{"formula": "Nb3Mo2Si3C", "sg": "#193", "xc": "r2SCAN", "density [g/cm^3]": 7.46, "decomposition energy (negative if stable) [meV atom⁻¹]": -14, "E_coh [eV atom⁻¹]": 6.41, "DOS at EF [per eV per atom]": 0.66}
{"formula": "Ta3N5", "sg": "Cmcm", "xc": "PBEsol", "density [g/cm^3]": 10.04, "decomposition energy (negative if stable) [meV atom⁻¹]": -3, "experiment": "density 9.85 g/cm³"}
{"formula": "Zr8B5AsN4", "sg": "P-3m1", "xc": "r2SCAN", "surface formation energy of the most favourable termination of the easiest face at the N-rich extreme [J/m2]": 1.48, "work function of the most stable termination of the lowest-energy surface in the N-rich limit [eV]": 5.69}
{"formula": "BaGeC2", "sg": "#63", "xc": "r2SCAN", "bulk elastic modulus [GPa]": 66}
{"formula": "ZnTi5Nb6O26", "sg": "#10", "xc": "r2SCAN", "calculated energy band gap [eV]": 2.67}
{"formula": "KY2Bi20Cu12O24Se10", "sg": "#25", "xc": "r²SCAN+rVV10", "remark": "the magnetic order is undecided", "magnetic moment [μB/atom]": 0.01}
{"formula": "GaTaNb4O12", "sg": "#65", "xc": "r2SCAN", "remark": "the magnetic order is undecided", "maximum on-site magnetic moment [Bohr magnetons]": 0.38, "Js [T]": 0.11, "unsigned degree of spin polarisation at EF [%]": 94, "energy of the lowest non-ferromagnetic order relative to the ferromagnetic state [meV per magnetic atom]": -0.4}
{"formula": "FeCoSb", "sg": "#87", "xc": "r2SCAN", "area-averaged γ of the equilibrium crystal shape (ECS) [J/m2]": 0.61, "flatness of the crystal's equilibrium form": 1, "elongation ratio of the Wulff shape": 1.79, "ΔEf (5 nm particle) [eV atom⁻¹]": 0.257}
{"formula": "LuSc2Ge3", "sg": "#63", "xc": "r2SCAN", "magnetic moment [μB/atom]": 0.00}
{"formula": "(110)-oriented CuNbO3 surface", "sg": "#12", "xc": "r2SCAN", "remark": "on (110), next to Cu and O", "ΔE‡_diss from H2(g) (r²SCAN) [eV]": 0.82, "r2SCAN E_act for H2_ads dissociation [eV]": 0.89, "r2SCAN TS energy for H2 dissociation relative to the gas-phase molecule and clean surface [eV]": 0.82, "r2SCAN dissociative adsorption energy of H2 (adjacent fragments) [eV]": 0.67}
{"formula": "BaCaF4", "sg": "#141", "xc": "r²SCAN+U", "V/N [Å^3/atom]": 16.5}
{"formula": "(100)-oriented bismuthyl nitrate surface", "sg": "#14", "xc": "HSE06, as a correction to r²SCAN+rVV10", "IP (HSE06) [eV]": 8.16, "EA (HSE06, most stable surface) [eV]": 4.19}